First-principles data

As measured, ZnS (P63mc) has a band gap of 3.85 eV (4H).
Task: estimate the GW (G0W0 from HSE06) result for 4H-ZnS in P63mc.
Answer: calculated band gap 3.94 eV

Task: estimate the GGA-PBEsol result for MgCaRh2Ge2 in P4mm, tetragonal.
Answer: resistivity times mean free path, ρλ (in the basal plane) 17.59 10⁻¹⁶ Ω m², resistivity times mean free path, ρλ (along c) 19.57 10⁻¹⁶ Ω m², Poisson's ratio (Hill average) 0.285, longitudinal speed of sound in a polycrystal 4.622 km/s, transverse speed of sound in a polycrystal 2.534 km/s and elastic Debye temperature 318.4 K

Q: What does r²SCAN give for Sr2CuSi in R3m?
A: The volume is 32.1 Å³/atom.

Task: estimate the r²SCANh result for NaSrP in F-43m, cubic.
Answer: calculated band gap 2.53 eV

Task: estimate the r²SCAN+D3(BJ) result for SnGe3S2Se6 in Pm, monoclinic.
Answer: formation energy -0.25 eV/atom

Q: What does HSE give for Nb2TiSiC4 in P3m1, trigonal?
A: The density of states within about 0.2 eV of the Fermi level is 0.360 states/eV per atom, the shear modulus (Hill average) is 78.33 GPa, the Young's modulus (Hill average) is 208.0 GPa, the elastic constant C11 is 325.9 GPa, the elastic constant C12 is 127.5 GPa and the elastic constant C13 is 138.3 GPa.

Q: What does GGA-PBEsol give for AuIn2Ga in R3m, rhombohedral?
A: The elastic Debye temperature is 125.9 K.

Task: estimate the HSE result for SrCaCd in P4/nmm, tetragonal (remark: without LO-TO splitting).
Answer: highest zone-center phonon 200 cm-1